When an added boron atom in amorphous WSi2 (in one cell, at the most stable site, with nearby atoms Si 2.20, W 2.23, Si 2.37, Si 2.37, W 2.39, W 2.41, W 2.45 Å away, without zero-point energy) is calculated with RPBE on rescaled r2SCAN geometries (remark: not checked against measurements; the glass itself settled at a site, which makes this unsure; a site's energy may be too low, if the glass itself settled; a most stable site has a host atom moved to another place, and a lower one may have been missed; a learned potential made the glass), the solution energy at the most stable site per atom, relative to α-rhombohedral B is -0.26 eV.
When the exit-channel complex of the gas-phase RuHCl3 + SiH4 → RuH2Cl2 + SiH3Cl ligand exchange (singlet) is calculated with PW6B95-D3(BJ)//ωB97X-D3(BJ) (remark: not checked against measurements; a ground state's spin is unsure), the relative enthalpy at 298 K (vs. separated reactants) is -129.1 kJ/mol.
When diffusion of the pair of substitutional Ge and a vacancy on Al sites along the coincidence interface of Al3Sc(111) with O-terminated α-quartz SiO2(0001) (matched at 3:4 surface cells, rotated by 30°, SiO2 strained by 1.7% and 1.7%) is calculated with DFT-PBEsol (remark: the same calculation in r2SCAN missed its lab check; an idealized interface; a lower structure may exist), the migration energy along [10-1] is 2.19 eV, the migration energy along [-12-1] is 2.19 eV, the lowest-direction migration energy relative to bulk is 1.04 eV and the migration barrier in the easiest direction minus the bulk's, plus the segregation energy is -0.89 eV.
When fluorine diffusing along a symmetric Σ3 (112)[1-10] tilt boundary in FCC iridium is calculated with DFT-PBEsol (remark: the same calculation in r2SCAN missed its lab check), the activation energy for migration of the F–vacancy pair on Ir sites along [1-10] is 1.74 eV, the activation energy for migration of the F–vacancy pair on Ir sites along [11-1] is 2.20 eV, the fluorine interstitial migration energy in the [1-10] direction is 0.73 eV and the fluorine interstitial migration energy in the [11-1] direction is 2.73 eV.